Computed values

## trigonal Ru2IrZnSi2 (P-3m1, no. 164)
r²SCAN results
volume: 12.7 Å³/atom